Calculated properties

1. pristine monoclinic HfO2(-111), surface O atom (bonded to 3 Hf, and to Hf of the adsorbate; 0.5 Å below the adsorbate-free surface's top heavy atom; one of 2 alike) beside the adsorbed product of the step Hf(NMe2)4 → Hf(NMe2)3* + NMe2*, coverage 0.76 per nm²: PBEsol ΔSCF on r²SCAN+rVV10 geometries (remark: its lab check passed, but had no case like this; the product may have lower forms) core-level O 1s binding energy (from the vacuum level of the adsorbate-free surface, calibrated to one measured line) 535.64 eV, core-level O 1s binding-energy shift (relative to the substrate's own line) -0.01 eV
2. silanol-terminated SiO2 (α-cristobalite, (101) face) with 4.9 single ≡Si–OH sites per nm², surface O atom (bonded to Si, and to Zr of the adsorbate; 0.1 Å above the adsorbate-free surface's top heavy atom) beside reacted ZrCp(NMe2)3 (turned into C11H24N3Zr (with H from the slab, on O)), coverage 0.61 per nm²: PBEsol ΔSCF on r²SCAN+rVV10 geometries (remark: its lab check passed, but had no case like this; other products may be lower) core-level O 1s binding energy (from the vacuum level of the adsorbate-free surface, calibrated to one measured line) 536.18 eV, core-level O 1s binding-energy shift (relative to the substrate's own line) -1.76 eV